Calculated properties

Calculations on an In atom (bonded to 6 O; 3.92 Å from the defect) (the lower in shift of 2 such) at an O vacancy holding one H (charge +1; as H on metal; the missing O was bonded to 2 In and 1 Ga; nearest metals Ga at 1.8 Å, In at 2.0 Å, In at 2.4 Å, Zn at 3.2 Å and Zn at 3.3 Å) in amorphous InGaZnO4 generated with a cooling rate of 3 K/ps with DFT (r2SCAN) (remark: not checked against measurements; a learned potential made the glass; without the cell's charged background, about 0.2 eV higher per unit of positive charge; with the core hole its sign may differ) yield an initial-state chemical shift of the In 1s binding energy from its mean in the defect-free film of -0.10 eV and a ΔEB(In 1s, initial state) with respect to the same site in the defect-free cell of -0.01 eV.